Within PBEsol, Si replacing Sb (SiSb) in GaSb (1 of 16 replaced) (remark: doubtful) is found to have a substitution energy of 0.47 eV. Within PBEsol, Se replacing As (SeAs) in chalcopyrite SnZnAs2 (1 of 16 replaced) is found to have a substitution energy of -0.03 eV. Cu replacing Pt (CuPt) in SnPtHf6 (space group No. 200) (1 of 4 replaced) was studied in GAM, where its substitution energy equals 2.09 eV. Tl replacing Al (TlAl) (12-fold site) in Al5Au7 (space group No. 12) (1 of 15 replaced) was studied in PBEsol, where its substitution energy equals 1.58 eV. Cu replacing Ni (CuNi) in Ni6ScSi6 (space group No. 162) (1 of 18 replaced) was studied in HSE06, where its substitution energy equals 0.94 eV. S replacing Si (SSi) (site 2 of 2) in B3Si (space group No. 74) (1 of 8 replaced) was studied in rMS-RPBEl, where its substitution energy equals -0.09 eV. Within vdW-DF-cx, Ge replacing As (GeAs) in PtLaAs (space group No. 194) (1 of 12 replaced) (remark: doubtful: it includes the strain energy of another functional's geometry) is found to have a substitution energy of 0.55 eV. In replacing Si (InSi) in HfCo2Si2 (space group No. 139) (1 of 10 replaced) was studied in r2SCAN, where its substitution energy equals 3.16 eV. Within HSE06, Cl replacing N (ClN) (site 2 of 3) in Ti8N4O (space group No. 115) (1 of 8 replaced) is found to have a substitution energy of 4.40 eV. Pb replacing Bi (PbBi) in BiSn3Cu4 (space group No. 25) (1 of 4 replaced) was studied in r2SCAN+SOC (remark: doubtful: it includes the strain energy of another functional's geometry), where its substitution energy equals -0.09 eV. Within r2SCAN, Y replacing Sc (YSc) in Pd6HfSc (space group No. 194) (1 of 4 replaced) is found to have a substitution energy of 0.08 eV. Lu substituting for Sc in ScZr3Co8 (space group R3m) (1 in 4) was studied in PBEsol, where its substitution energy equals 0.35 eV.